First-principles data

Calculations on ZrO2:Sr (3.12 cat%) in the monoclinic P21/c phase with compensating V_O on 1.56% of sites (in-plane lattice fixed to the polar phase's (001) plane at +2% biaxial strain, most stable orientation of this phase, one Zr31SrO63 special quasirandom structure) with r2SCAN+rVV10 (remark: not checked against measurements) yield an energy above the polar Pca2_1 film of -50.5 meV per formula unit.

With B2GP-PLYP-D3(BJ)//ωB97X-D3(BJ), we obtain for gaseous NiCp⁺ (triplet, cation of: (cyclopentadienyl)nickel) (remark: the singlet is spin-contaminated, so the true gap is probably about twice this) a ΔE(triplet → singlet) excluding zero-point energy of 0.29 eV.